Relaxed structures from a DFT study of these cases:
- an In vacancy with added 2 H near the interface of amorphous HfO2 on amorphous In2O3
- an In vacancy near the interface of amorphous HfO2 on amorphous In2O3

They can include metastable forms and reference structures, such as a clean host or a free molecule. Learned potentials proposed many of the starting structures, and made any amorphous part.

A periodic cell (H2Hf40In51O158, charge +3), relaxed in r2SCAN:
251
Lattice="11 0 0 0 11 0 0 0 26.2338" pbc="T T T"
O 10.887 9.495 0.014
O 9.535 7.129 0.246
Hf 7.724 8.151 0.211
Hf 5.637 5.447 0.336
O 5.852 9.459 0.263
O 0.008 4.606 0.471
O 3.947 6.425 0.533
In 9.841 0.24 0.623
O 1.085 0.826 0.579
In 1.85 5.71 0.568
O 7.739 0.896 0.755
O 2.746 3.687 1.004
O 2.822 9.668 1.116
In 5.747 0.332 1.401
In 0.798 2.909 1.41
In 4.333 8.271 1.408
O 3.809 1.274 1.602
O 6.565 7.172 1.658
O 8.705 9.341 1.65
O 9.94 1.997 1.879
In 10.768 8.317 1.88
In 7.951 2.841 2.044
O 5.618 4.584 2.118
O 1.568 7.25 2.096
In 2.163 0.145 2.446
O 6.127 2.003 2.663
In 4.219 3.056 2.711
O 1.065 4.764 2.947
O 0.245 10.168 3.072
O 8.247 4.648 3.18
O 5.672 10.132 3.227
O 1.42 1.951 3.295
In 7.528 9.127 3.306
O 4.33 7.431 3.397
In 6.438 5.954 3.47
In 10.184 5.323 3.603
O 10.049 7.436 3.716
In 2.408 6.407 3.801
In 10.352 1.401 3.891
O 8.309 1.902 4.072
O 3.553 4.476 4.212
In 6.408 0.892 4.545
O 7.172 7.559 4.523
O 2.761 10.502 4.47
O 4.409 1.951 4.66
In 1.607 3.591 4.681
O 10.458 3.398 4.779
In 4.316 8.982 4.848
O 7.955 10.345 4.939
In 0.879 9.544 5.005
In 8.297 3.614 5.347
O 2.326 8.006 5.316
O 6.418 4.979 5.414
O 1.348 5.566 5.631
In 8.998 7.517 5.617
O 10.839 0.461 5.674
O 9.276 5.484 5.715
In 4.838 3.643 5.836
In 3.282 0.822 6.078
O 5.198 10.615 6.145
O 6.76 2.378 6.189
O 1.962 2.561 6.458
O 10.45 8.86 6.457
In 9.119 10.564 6.59
O 4.699 7.806 6.664
In 10.812 4.938 7.037
In 2.696 6.682 7.028
In 6.1 6.232 7.143
O 7.635 7.803 7.188
O 4.249 5.098 7.318
In 0.441 1.591 7.504
O 4.285 2.201 7.536
O 9.808 3.073 7.519
O 2.007 10.849 7.546
In 6.128 1.282 7.812
In 5.91 9.226 7.774
O 7.569 10.712 8.053
O 1.624 5.003 8.212
O 10.284 0.056 8.339
O 10.178 6.508 8.331
In 3.057 3.584 8.525
In 0.472 9.239 8.508
O 7.316 5.074 8.636
O 1.827 7.693 8.669
O 4.943 10.772 8.988
In 8.323 7.096 9.088
O 6.127 7.684 9.203
In 8.779 3.443 9.344
In 2.868 0.306 9.436
O 1.633 2.119 9.385
O 6.78 2.234 9.583
O 9.674 8.844 9.748
In 0.759 6.107 9.752
In 8.859 10.808 9.893
O 10.437 4.457 10.076
In 6.081 4.318 10.196
O 4.093 3.923 10.303
O 1.448 10.065 10.348
O 9.487 1.71 10.649
In 5.884 0.546 10.76
In 0.485 2.956 11.008
O 7.247 9.957 11.054
O 8.008 7.066 11.224
O 3.749 7.345 11.2
In 5.859 7.845 11.246
O 3.863 0.671 11.265
O 7.873 4.075 11.31
O 1.697 4.841 11.496
In 2.251 8.634 11.544
O 0.558 7.304 11.555
O 5.801 5.745 11.764
In 9.66 8.168 11.764
In 3.701 5.365 11.956
H 1.226 0.926 12.426
In 8.357 2.395 12.4
O 6.65 1.148 12.578
O 1.431 1.835 12.7
O 9.345 9.98 12.741
In 3.67 1.958 12.783
O 10.327 3.61 12.777
In 7.721 5.601 12.825
In 0.222 5.547 12.875
O 4.406 3.741 13.187
O 5.71 8.756 13.167
In 7.226 10.21 13.386
O 9.565 6.737 13.469
O 2.893 9.091 13.46
O 10.431 9.567 13.677
O 9.261 1.663 14.101
O 7.214 3.619 14.131
O 3.936 6.112 14.172
O 1.093 4.526 14.469
O 3.732 0.973 14.561
Hf 10.985 2.711 14.576
O 6.706 6.115 14.569
H 10.791 10.931 14.554
Hf 4.374 8.115 14.671
In 2.204 10.521 14.735
Hf 5.386 4.413 14.841
O 0.984 7.178 14.886
O 0.428 0.52 15.044
O 8.173 8.881 15.025
O 6.91 0.393 15.209
Hf 10.025 8.066 15.222
O 1.059 8.539 15.493
Hf 7.92 2.297 15.593
Hf 2.415 5.554 15.62
O 9.643 3.684 15.709
O 3.503 3.906 15.912
O 5.763 8.363 16.01
O 3.64 9.808 16.057
Hf 4.898 0.687 16.234
O 5.835 2.663 16.189
O 9.197 6.538 16.327
O 3.241 7.268 16.344
Hf 7.046 6.978 16.427
O 0.93 2.41 16.498
O 9.143 0.935 16.611
Hf 8.032 10.22 16.625
O 5.634 5.422 16.692
O 10.019 9.448 16.854
Hf 9.305 4.777 17.368
O 1.683 5.09 17.417
Hf 0.052 0.851 17.452
O 7.95 3.267 17.492
Hf 2.279 8.599 17.459
O 6.172 10.753 17.52
O 3.632 1.215 17.64
Hf 2.517 3.159 17.676
O 1.467 10.442 17.733
O 7.773 8.446 17.774
Hf 6.178 4.064 18.016
O 0.64 7.567 18.141
O 7.569 5.689 18.238
O 4.343 3.499 18.544
O 10.565 4.488 18.817
Hf 9.903 8.653 18.822
O 8.446 10.448 18.812
O 1.458 1.703 18.936
O 10.053 1.618 19.068
O 3.147 9.093 19.199
Hf 6.53 9.7 19.179
Hf 2.914 0.208 19.416
Hf 1.172 5.87 19.403
O 5.801 7.876 19.393
O 3.109 6.326 19.561
O 2.092 3.923 19.656
O 9.038 7.23 19.887
O 4.928 10.739 19.95
O 6.093 4.5 20.08
Hf 0.208 2.976 20.183
Hf 7.122 6.431 20.23
O 10.495 9.932 20.221
Hf 8.908 0.646 20.456
Hf 4.067 3.698 20.539
Hf 4.014 7.686 20.541
O 7.182 1.825 20.606
O 0.485 7.445 20.664
O 3.642 1.73 20.771
O 7.183 10.265 21.068
O 0.263 4.936 21.208
O 1.907 10.785 21.202
O 8.412 5.154 21.27
O 9.554 2.522 21.369
O 5.458 6.67 21.514
Hf 5.616 0.803 21.58
Hf 0.835 9.125 21.744
Hf 7.437 3.514 21.851
Hf 9.879 6.55 21.858
O 1.071 2.494 22.014
O 3.177 4.747 21.989
O 7.789 7.609 21.991
O 2.764 8.098 22.045
O 5.347 2.874 22.153
O 9.326 0.141 22.377
O 10.005 8.546 22.637
O 4.234 10.943 22.739
Hf 2.452 1.084 22.853
Hf 8.049 9.575 22.899
Hf 1.305 4.464 23.056
O 6.449 4.805 23.193
O 0.644 6.479 23.23
Hf 10.216 1.812 23.314
Hf 6.481 6.822 23.393
O 6.768 0.35 23.504
O 8.191 2.793 23.528
Hf 4.43 4.418 23.626
O 6.167 8.854 23.639
O 0.797 0.614 23.837
O 2.981 2.84 23.828
O 1.157 9.057 23.823
O 9.206 6.294 23.888
O 10.746 3.677 24.047
O 4.555 6.456 23.957
Hf 2.626 7.329 24.011
O 2.501 5.244 24.53
Hf 5.029 10.315 24.542
Hf 10.485 7.885 24.684
O 8.597 9.028 24.803
O 3.137 0.442 24.877
O 3.537 8.921 24.913
O 9.343 1.133 25.03
Hf 7.425 1.805 25.123
In 9.422 4.813 25.387
O 6.902 6.567 25.416
O 5.009 3.871 25.5
O 5.495 1.122 25.598
O 1.301 7.399 25.624
Hf 1.798 10.086 25.577
In 3.562 2.245 25.887
O 7.835 3.647 26.218

A periodic cell (H2Hf40In51O158, charge +3), relaxed in r2SCAN:
251
Lattice="11 0 0 0 11 0 0 0 26.2338" pbc="T T T"
O 10.894 9.493 0.013
O 9.538 7.125 0.241
Hf 7.727 8.154 0.21
Hf 5.642 5.447 0.335
O 5.86 9.459 0.254
O 0.014 4.603 0.466
O 3.953 6.427 0.53
In 9.848 0.239 0.614
O 1.094 0.82 0.575
In 1.856 5.707 0.563
O 7.747 0.895 0.744
O 2.751 3.684 0.999
O 2.832 9.659 1.117
In 5.755 0.329 1.393
In 0.804 2.906 1.41
In 4.351 8.269 1.414
O 3.814 1.269 1.596
O 8.712 9.339 1.647
O 6.566 7.177 1.659
O 9.948 1.991 1.876
In 10.772 8.314 1.882
In 7.959 2.835 2.036
O 5.62 4.584 2.116
O 1.567 7.237 2.098
In 2.172 0.136 2.448
O 6.134 1.999 2.654
In 4.227 3.049 2.705
O 1.065 4.747 2.944
O 0.256 10.158 3.072
O 8.246 4.641 3.175
O 5.681 10.121 3.214
O 1.423 1.939 3.292
In 7.54 9.117 3.305
O 4.34 7.416 3.399
In 6.429 5.956 3.474
In 10.187 5.316 3.596
O 10.038 7.427 3.708
In 2.414 6.393 3.798
In 10.355 1.39 3.892
O 8.314 1.893 4.059
O 3.557 4.465 4.206
In 6.414 0.88 4.538
O 7.169 7.558 4.527
O 2.773 10.487 4.466
O 4.417 1.94 4.652
In 1.613 3.575 4.679
O 10.462 3.386 4.786
In 4.327 8.966 4.853
O 7.969 10.342 4.931
In 0.89 9.533 5.007
In 8.29 3.611 5.324
O 2.334 7.991 5.311
O 6.42 4.974 5.415
O 1.355 5.552 5.623
In 8.996 7.503 5.619
O 10.846 0.446 5.673
O 9.277 5.472 5.702
In 4.845 3.631 5.832
In 3.296 0.807 6.075
O 5.21 10.6 6.138
O 6.77 2.367 6.18
O 1.971 2.538 6.451
O 10.458 8.838 6.452
In 9.128 10.544 6.589
O 4.704 7.794 6.668
In 10.816 4.911 7.014
In 2.7 6.662 7.023
In 6.101 6.219 7.159
O 7.641 7.789 7.195
O 4.247 5.086 7.309
In 0.453 1.565 7.507
O 4.301 2.189 7.525
O 9.835 3.055 7.54
O 2.022 10.825 7.54
In 6.144 1.27 7.809
In 5.918 9.213 7.78
O 7.581 10.695 8.048
O 1.617 4.965 8.206
O 10.298 0.023 8.337
O 10.165 6.452 8.331
In 3.066 3.563 8.518
In 0.486 9.216 8.508
O 7.323 5.062 8.646
O 1.821 7.657 8.659
O 4.96 10.763 8.986
In 8.327 7.083 9.101
O 6.125 7.664 9.206
In 8.795 3.446 9.347
In 2.888 0.274 9.434
O 1.649 2.087 9.376
O 6.794 2.228 9.574
In 0.753 6.068 9.742
O 9.694 8.805 9.754
In 8.874 10.766 9.895
In 6.095 4.296 10.209
O 10.434 4.442 10.151
O 4.103 3.93 10.283
O 1.465 10.037 10.342
O 9.516 1.677 10.617
In 5.899 0.564 10.764
In 0.505 2.894 11.001
O 7.24 9.955 11.036
O 3.884 0.711 11.241
O 8.002 7.073 11.238
O 3.742 7.338 11.209
O 7.884 4.047 11.324
In 5.853 7.838 11.251
O 1.704 4.765 11.505
O 0.572 7.233 11.55
In 2.224 8.604 11.568
O 5.796 5.729 11.769
In 9.69 8.131 11.784
In 3.69 5.351 11.936
H 1.176 0.835 12.427
In 8.441 2.352 12.376
O 6.715 1.151 12.571
O 1.398 1.738 12.708
O 9.378 9.991 12.697
In 3.609 1.94 12.795
O 10.342 3.487 12.788
In 0.187 5.447 12.848
In 7.709 5.591 12.827
O 4.353 3.728 13.191
O 5.69 8.787 13.153
In 7.253 10.211 13.359
O 9.565 6.666 13.467
O 2.853 9.112 13.471
O 10.491 9.446 13.559
O 7.158 3.677 14.101
O 9.206 1.622 14.173
O 3.908 6.131 14.16
O 3.698 0.927 14.543
O 1.069 4.495 14.477
Hf 10.983 2.63 14.635
O 6.668 6.151 14.556
Hf 4.349 8.158 14.663
In 2.054 10.519 14.719
Hf 5.319 4.46 14.822
O 0.973 7.198 14.893
O 8.181 8.902 14.972
O 6.897 0.404 15.208
Hf 10.036 8.098 15.191
O 0.502 0.658 15.294
Hf 7.824 2.374 15.497
O 1.056 8.535 15.543
Hf 2.374 5.579 15.6
O 9.575 3.69 15.665
O 3.477 3.945 15.918
O 5.781 8.419 15.978
O 3.573 9.813 16.049
O 5.779 2.686 16.147
Hf 4.843 0.68 16.206
O 9.181 6.564 16.309
O 3.265 7.27 16.333
Hf 7.023 6.98 16.401
O 0.833 2.632 16.639
Hf 7.965 10.169 16.592
O 5.612 5.447 16.689
O 9.052 1.037 16.781
O 9.978 9.495 16.827
Hf 9.301 4.787 17.327
Hf 0.205 0.863 17.409
O 1.695 5.172 17.428
O 7.917 3.268 17.461
Hf 2.332 8.589 17.479
O 6.137 10.754 17.506
O 3.588 1.24 17.609
H 8.873 1.425 17.668
Hf 2.511 3.223 17.684
O 7.742 8.46 17.745
O 1.494 10.415 17.84
Hf 6.164 4.084 18.004
O 7.569 5.696 18.216
O 0.638 7.614 18.157
O 4.351 3.494 18.558
O 10.544 4.523 18.804
Hf 9.904 8.687 18.802
O 8.415 10.47 18.795
O 1.467 1.711 18.949
O 10.032 1.625 19.017
O 3.229 9.106 19.202
Hf 6.511 9.726 19.182
Hf 2.932 0.22 19.425
Hf 1.156 5.9 19.399
O 5.814 7.893 19.41
O 3.095 6.361 19.549
O 2.085 3.954 19.652
O 9.04 7.261 19.864
O 4.949 10.806 19.946
O 6.102 4.51 20.069
Hf 0.197 2.994 20.156
Hf 7.134 6.442 20.215
O 10.467 9.949 20.231
Hf 8.927 0.632 20.462
Hf 4.072 3.705 20.546
O 7.199 1.832 20.606
Hf 4.022 7.683 20.556
O 0.486 7.463 20.681
O 3.623 1.75 20.797
O 7.192 10.273 21.069
O 0.255 4.947 21.201
O 1.911 10.783 21.191
O 8.421 5.165 21.259
O 9.568 2.512 21.35
O 5.473 6.66 21.511
Hf 5.637 0.822 21.596
Hf 7.445 3.527 21.841
Hf 0.834 9.138 21.756
Hf 9.88 6.565 21.857
O 1.072 2.51 21.996
O 3.183 4.766 21.984
O 7.799 7.614 21.985
O 5.358 2.887 22.147
O 2.765 8.107 22.05
O 9.327 0.147 22.387
O 10.007 8.557 22.646
O 4.241 10.946 22.732
Hf 2.461 1.097 22.836
Hf 8.053 9.577 22.9
Hf 1.306 4.472 23.042
O 6.458 4.806 23.197
O 0.641 6.482 23.232
Hf 10.227 1.821 23.305
Hf 6.495 6.821 23.389
O 6.773 0.356 23.501
O 8.198 2.792 23.511
Hf 4.434 4.428 23.627
O 6.171 8.856 23.631
O 0.802 0.619 23.811
O 2.989 2.846 23.817
O 1.162 9.059 23.829
O 9.2 6.301 23.883
O 10.749 3.687 24.038
O 4.564 6.464 23.954
Hf 2.631 7.332 24.013
O 2.506 5.248 24.522
Hf 5.033 10.316 24.537
Hf 10.489 7.889 24.688
O 8.599 9.035 24.806
O 3.14 0.444 24.868
O 3.544 8.924 24.911
O 9.356 1.15 25.027
Hf 7.434 1.811 25.116
In 9.428 4.822 25.385
O 6.904 6.57 25.416
O 5.012 3.875 25.496
O 5.502 1.125 25.591
O 1.307 7.399 25.624
Hf 1.81 10.086 25.582
In 3.568 2.244 25.881
O 7.84 3.65 26.211

A periodic cell (H2Hf40In51O158, charge +3), relaxed in r2SCAN:
251
Lattice="11 0 0 0 11 0 0 0 26.2338" pbc="T T T"
O 10.887 9.506 0.008
O 9.528 7.141 0.238
Hf 7.714 8.168 0.19
Hf 5.63 5.462 0.323
O 5.85 9.473 0.262
O 0.003 4.609 0.478
O 3.941 6.436 0.538
In 9.835 0.246 0.626
O 1.074 0.842 0.578
In 1.845 5.715 0.555
O 7.733 0.92 0.768
O 2.741 3.689 0.994
O 2.814 9.675 1.106
In 5.744 0.346 1.398
In 0.791 2.912 1.414
In 4.328 8.284 1.411
O 3.806 1.281 1.596
O 8.695 9.349 1.642
O 6.559 7.201 1.666
O 9.925 1.997 1.906
In 10.745 8.308 1.863
In 7.938 2.85 2.057
O 5.634 4.583 2.103
O 1.542 7.246 2.094
In 2.152 0.143 2.436
O 6.117 2.006 2.701
In 4.21 3.065 2.676
O 1.08 4.755 2.956
O 8.278 4.665 3.118
O 0.23 10.164 3.055
O 5.647 10.145 3.221
O 1.421 1.945 3.297
In 7.484 9.118 3.272
In 6.519 5.924 3.444
O 4.285 7.451 3.395
In 10.193 5.296 3.605
O 10.038 7.416 3.708
In 2.39 6.413 3.801
In 10.34 1.409 3.903
O 8.291 1.932 4.156
O 3.567 4.465 4.176
O 7.132 7.566 4.515
O 2.745 10.483 4.458
In 6.387 0.878 4.566
O 4.38 1.93 4.714
In 1.625 3.575 4.689
O 10.481 3.392 4.783
In 4.3 8.953 4.868
O 7.936 10.341 4.905
In 0.86 9.526 4.973
O 6.493 4.96 5.407
O 2.304 8.004 5.351
In 8.339 3.564 5.495
O 1.383 5.548 5.638
In 8.962 7.492 5.581
O 10.831 0.448 5.673
In 4.878 3.664 5.742
O 9.3 5.47 5.726
In 3.237 0.771 6.083
O 5.163 10.542 6.169
O 6.659 2.359 6.262
O 10.416 8.837 6.415
O 1.96 2.544 6.483
In 9.093 10.557 6.56
O 4.68 7.707 6.686
In 10.838 4.929 7.052
In 2.706 6.682 7.063
In 6.115 6.157 7.189
O 7.646 7.751 7.187
O 4.286 4.955 7.288
O 9.744 3.053 7.447
In 0.42 1.558 7.528
O 1.953 10.76 7.559
O 4.094 1.845 7.837
In 5.914 9.134 7.797
In 6.073 1.192 7.862
O 7.553 10.655 8.021
O 1.676 5.04 8.198
O 10.256 0.008 8.327
O 10.226 6.492 8.36
In 0.402 9.154 8.397
In 3.039 3.544 8.509
O 7.355 5.003 8.627
O 1.832 7.723 8.742
In 8.346 7.033 9.091
O 4.993 10.579 9.093
O 6.142 7.554 9.189
In 3.007 0.406 9.299
In 8.799 3.368 9.349
O 1.581 2.082 9.383
O 6.76 2.165 9.597
In 0.78 6.032 9.794
O 9.7 8.816 9.752
In 8.8 10.745 9.877
O 10.532 4.303 9.989
O 4.09 4.007 10.239
In 6.098 4.27 10.209
O 1.49 10.105 10.397
O 9.499 1.625 10.617
In 5.851 0.523 10.849
O 7.209 9.881 11.035
H 0.992 10.724 10.953
In 0.517 2.86 11.116
O 3.789 7.325 11.137
O 3.839 0.849 11.188
O 8.043 7.019 11.211
In 5.903 7.828 11.243
O 7.902 4.02 11.278
O 1.697 4.834 11.52
O 0.565 7.27 11.549
In 2.261 8.523 11.563
O 5.833 5.721 11.769
In 9.67 8.137 11.786
In 3.722 5.357 11.941
In 8.449 2.343 12.382
O 6.786 1.089 12.579
O 9.398 9.994 12.691
In 3.4 2.021 12.797
O 10.258 3.597 12.787
In 7.751 5.544 12.821
O 1.324 1.894 12.871
In 0.206 5.497 12.916
O 5.697 8.77 13.149
O 4.4 3.718 13.152
O 2.866 9.123 13.416
In 7.275 10.177 13.386
O 9.563 6.701 13.47
O 10.512 9.451 13.552
O 7.187 3.646 14.056
O 3.922 6.147 14.141
O 9.257 1.616 14.164
O 3.745 0.926 14.487
O 1.085 4.527 14.5
Hf 0.069 2.588 14.554
O 6.717 6.112 14.552
In 2.051 10.577 14.594
Hf 4.346 8.18 14.669
Hf 5.347 4.434 14.796
O 0.989 7.191 14.893
O 8.198 8.906 14.974
O 6.924 0.405 15.213
Hf 10.056 8.11 15.196
O 0.499 0.614 15.315
Hf 7.883 2.38 15.484
O 1.08 8.552 15.495
O 9.604 3.689 15.648
Hf 2.412 5.58 15.598
O 3.499 3.931 15.89
O 5.795 8.413 15.957
O 3.552 9.827 15.991
O 5.811 2.694 16.124
Hf 4.858 0.695 16.167
O 9.198 6.573 16.305
O 3.285 7.28 16.331
Hf 7.038 6.971 16.389
O 0.876 2.623 16.587
Hf 7.972 10.172 16.6
O 5.617 5.445 16.668
O 9.067 1.032 16.786
O 9.988 9.485 16.836
Hf 9.328 4.779 17.292
Hf 0.22 0.874 17.386
O 1.738 5.172 17.429
Hf 2.334 8.624 17.434
O 7.936 3.271 17.453
O 6.126 10.741 17.492
O 3.603 1.235 17.586
H 8.886 1.422 17.671
Hf 2.527 3.217 17.668
O 7.744 8.458 17.744
O 1.491 10.428 17.869
Hf 6.178 4.087 17.983
O 0.66 7.615 18.135
O 7.576 5.698 18.2
O 4.364 3.494 18.544
O 10.57 4.52 18.78
Hf 9.925 8.681 18.802
O 8.413 10.474 18.794
O 1.478 1.728 18.929
O 10.042 1.628 19.017
O 3.238 9.097 19.171
Hf 6.51 9.729 19.173
Hf 2.935 0.224 19.407
Hf 1.175 5.902 19.381
O 5.819 7.895 19.409
O 2.093 3.951 19.648
O 3.119 6.328 19.582
O 9.047 7.256 19.86
O 4.944 10.804 19.944
Hf 0.202 3.001 20.144
O 6.111 4.516 20.057
Hf 7.138 6.442 20.194
O 10.463 9.953 20.235
Hf 8.93 0.639 20.456
Hf 4.072 3.724 20.529
Hf 4.026 7.69 20.546
O 7.2 1.838 20.604
O 0.487 7.477 20.657
O 3.63 1.762 20.785
O 7.186 10.283 21.067
O 0.257 4.956 21.189
O 1.915 10.789 21.18
O 9.57 2.521 21.348
O 8.419 5.174 21.262
O 5.475 6.661 21.507
Hf 5.631 0.834 21.583
Hf 0.835 9.145 21.744
Hf 7.445 3.532 21.836
Hf 9.882 6.573 21.843
O 1.07 2.516 21.994
O 3.179 4.765 21.987
O 7.798 7.627 21.977
O 2.768 8.115 22.043
O 5.358 2.901 22.139
O 9.324 0.156 22.388
O 10.006 8.563 22.638
O 4.24 10.959 22.731
Hf 2.459 1.106 22.825
Hf 8.047 9.586 22.89
Hf 1.303 4.48 23.033
O 6.461 4.809 23.204
O 0.643 6.494 23.216
Hf 10.224 1.828 23.304
Hf 6.494 6.826 23.373
O 6.768 0.362 23.505
O 8.197 2.795 23.51
Hf 4.434 4.433 23.616
O 6.172 8.859 23.641
O 0.804 0.625 23.812
O 2.991 2.85 23.814
O 1.159 9.066 23.82
O 9.202 6.309 23.881
O 10.748 3.695 24.039
O 4.562 6.468 23.954
Hf 2.629 7.338 24.004
O 2.498 5.255 24.52
Hf 5.03 10.328 24.532
Hf 10.484 7.897 24.676
O 8.6 9.049 24.8
O 3.136 0.453 24.868
O 3.536 8.932 24.907
O 9.351 1.157 25.037
Hf 7.433 1.822 25.117
In 9.422 4.825 25.383
O 6.897 6.579 25.414
O 5.001 3.886 25.497
O 5.499 1.136 25.596
O 1.297 7.404 25.616
Hf 1.797 10.098 25.563
In 3.559 2.255 25.869
O 7.837 3.652 26.21

A periodic cell (H2Hf40In51O158, charge +4, net moment 1 μB), relaxed in r2SCAN:
251
Lattice="11 0 0 0 11 0 0 0 26.2338" pbc="T T T"
Hf 5.357 5.499 0.119
Hf 7.736 8.232 0.217
O 5.821 9.539 0.24
O 9.512 7.226 0.278
O 10.929 4.585 0.357
O 1.082 0.872 0.543
In 9.804 0.261 0.61
O 3.765 6.547 0.589
O 7.702 0.93 0.728
In 1.689 5.737 0.678
O 2.696 3.731 0.969
O 2.761 9.695 1.131
In 5.724 0.415 1.382
In 0.736 2.926 1.354
In 4.349 8.381 1.403
O 3.779 1.329 1.581
O 8.685 9.49 1.645
O 6.591 7.564 1.846
O 9.904 2.012 1.863
In 7.937 2.894 1.945
O 5.559 4.752 1.947
In 10.666 8.454 1.901
O 1.35 7.273 2.178
In 2.137 0.209 2.438
O 6.102 2.136 2.607
In 4.212 3.167 2.616
O 0.916 4.752 2.831
O 8.223 4.722 3.104
O 0.225 10.249 3.106
O 1.334 1.997 3.284
In 6.428 6.048 3.332
In 7.441 9.118 3.289
O 5.65 10.268 3.258
O 4.263 7.578 3.399
In 10.14 5.484 3.572
O 9.732 7.556 3.632
In 2.411 6.531 3.772
In 10.297 1.462 3.897
O 8.273 1.977 4.015
O 3.47 4.588 4.088
In 6.394 0.985 4.528
O 2.752 10.621 4.487
O 4.376 2.069 4.586
In 1.561 3.669 4.58
O 6.93 7.609 4.662
O 10.386 3.525 4.894
In 4.313 9.127 4.869
O 7.969 10.365 4.922
In 0.876 9.688 5.047
In 8.176 3.757 5.184
O 6.333 5.035 5.234
O 2.312 8.122 5.303
O 1.221 5.688 5.465
In 8.882 7.706 5.588
O 10.789 0.563 5.703
O 9.145 5.654 5.694
In 4.754 3.766 5.75
In 3.29 0.973 6.068
O 6.755 2.499 6.139
O 5.202 10.801 6.181
O 1.932 2.69 6.394
O 10.428 8.929 6.46
In 9.071 10.649 6.621
In 6.063 6.518 6.748
In 10.733 4.913 6.832
O 4.654 8.087 6.788
In 2.611 6.761 6.925
O 4.153 5.306 7.096
O 7.587 8.144 7.201
In 0.456 1.699 7.512
O 4.289 2.417 7.454
O 2.023 10.988 7.539
O 9.913 3.176 7.737
In 6.161 1.573 7.875
In 5.861 9.547 7.859
O 7.601 0.004 8.145
O 1.508 5.084 8.077
O 10.3 0.156 8.347
In 3.014 3.743 8.452
O 6.932 5.729 8.507
O 1.64 7.73 8.491
In 0.543 9.448 8.459
O 9.783 5.953 8.625
O 4.942 0.189 9.146
In 8.213 7.386 9.078
O 1.624 2.232 9.36
In 2.867 0.477 9.496
O 6.705 2.551 9.624
In 9.3 3.901 9.576
In 0.656 6.238 9.581
O 6.52 8.719 9.622
O 9.756 8.867 9.672
In 8.895 10.991 9.899
In 6.186 4.572 10.009
O 4.173 4.138 10.113
O 1.617 10.018 10.243
O 10.988 4.564 10.644
O 9.64 1.86 10.659
In 5.46 1.432 10.91
O 3.726 7.208 11.015
O 8.026 4.238 11.225
In 0.668 2.632 11.262
O 8.043 7.227 11.261
In 5.749 7.827 11.254
O 3.529 1.212 11.404
O 0.715 7.153 11.502
In 2.312 8.584 11.501
O 5.901 5.791 11.733
In 9.815 8.145 11.716
In 3.84 5.275 11.943
O 8.958 10.164 11.948
O 7.019 0.848 12.049
O 2.101 4.16 12.2
In 8.408 2.46 12.406
H 9.541 10.761 12.45
In 0.303 5.321 12.779
In 7.835 5.722 12.774
O 10.246 3.498 12.904
O 0.716 9.882 12.943
O 4.816 3.559 12.987
O 1.215 1.639 13.116
In 3.15 2.404 13.145
O 5.788 8.761 13.098
O 9.703 6.656 13.423
O 3.087 8.986 13.37
O 10.762 9.106 13.428
In 7.235 10.201 13.387
O 9.252 1.405 14.071
O 7.261 3.322 14.083
O 4.011 6.015 14.106
O 3.757 0.949 14.517
In 2.217 10.537 14.477
Hf 10.975 2.524 14.589
O 0.934 4.505 14.643
O 6.848 5.867 14.58
Hf 4.389 8.042 14.671
Hf 5.498 4.214 14.769
O 8.518 9.033 14.768
O 1.073 7.115 14.896
H 10.63 10.85 14.891
O 6.862 0.275 15.153
O 0.389 0.285 15.304
Hf 10.129 7.874 15.288
O 1.152 8.476 15.5
Hf 7.938 2.116 15.632
Hf 2.47 5.43 15.553
O 9.558 3.494 15.737
O 3.495 3.704 15.668
O 5.987 8.303 15.771
O 3.629 9.734 15.962
Hf 4.871 0.571 16.191
O 5.862 2.549 16.188
O 9.159 6.399 16.293
O 3.352 7.173 16.304
O 0.924 2.313 16.514
Hf 7.025 6.777 16.451
O 9.123 0.728 16.637
Hf 8.028 10.015 16.574
O 5.606 5.28 16.664
O 9.999 9.187 16.904
Hf 9.288 4.618 17.351
O 1.88 4.992 17.404
Hf 2.35 8.521 17.401
Hf 0.076 0.731 17.477
O 6.183 10.629 17.469
O 3.609 1.087 17.61
Hf 2.519 3.016 17.647
O 7.94 3.11 17.558
O 7.669 8.299 17.702
O 1.438 10.293 17.864
Hf 6.179 3.944 18.015
O 0.738 7.426 18.082
O 7.562 5.564 18.239
O 4.344 3.372 18.499
O 10.633 4.406 18.731
O 8.473 10.262 18.811
O 1.46 1.605 18.93
Hf 10.044 8.54 18.907
O 10.033 1.548 19.042
Hf 6.535 9.592 19.143
O 3.199 8.957 19.181
Hf 2.914 0.086 19.409
Hf 1.233 5.773 19.351
O 5.791 7.772 19.432
O 2.095 3.809 19.624
O 3.168 6.175 19.628
O 9.012 7.165 19.867
O 4.935 10.667 19.9
Hf 0.2 2.899 20.149
O 6.058 4.44 20.072
Hf 7.099 6.354 20.247
O 10.523 9.902 20.263
Hf 8.892 0.559 20.412
Hf 4.046 3.624 20.491
O 7.17 1.754 20.564
O 0.445 7.432 20.577
Hf 4.02 7.581 20.591
O 3.637 1.646 20.753
O 7.159 10.196 21.039
O 0.278 4.897 21.147
O 1.937 10.674 21.201
O 9.54 2.459 21.328
O 8.411 5.086 21.268
Hf 5.6 0.731 21.529
O 5.462 6.598 21.613
Hf 7.435 3.433 21.814
Hf 9.858 6.505 21.834
Hf 0.843 9.053 21.769
O 3.174 4.68 21.945
O 1.061 2.419 21.971
O 7.786 7.552 21.97
O 5.341 2.816 22.123
O 2.739 7.963 22.091
O 9.29 0.091 22.344
O 9.991 8.496 22.631
O 4.23 10.867 22.705
Hf 2.459 1.028 22.813
Hf 8.02 9.527 22.87
Hf 1.293 4.422 23.006
O 6.479 4.723 23.216
O 0.525 6.405 23.233
Hf 10.211 1.732 23.267
O 6.751 0.28 23.47
O 8.199 2.727 23.482
Hf 4.431 4.349 23.547
Hf 6.6 6.73 23.463
O 6.176 8.764 23.671
O 0.797 0.53 23.789
O 2.951 2.796 23.785
O 1.155 8.978 23.843
O 9.033 6.285 23.887
O 10.727 3.614 23.965
Hf 2.637 7.277 24.086
O 4.657 6.331 24.174
O 2.501 5.214 24.438
Hf 5.032 10.282 24.521
Hf 10.45 7.864 24.695
O 3.132 0.408 24.835
O 8.598 9.048 24.787
O 3.532 8.887 24.945
O 9.334 1.082 24.992
Hf 7.402 1.752 25.072
In 9.369 4.699 25.246
O 4.927 3.801 25.446
O 5.464 1.115 25.543
O 6.864 6.588 25.571
O 1.25 7.331 25.622
Hf 1.781 10.088 25.558
In 3.48 2.222 25.852
O 7.835 3.569 26.119
O 10.884 9.525 26.225
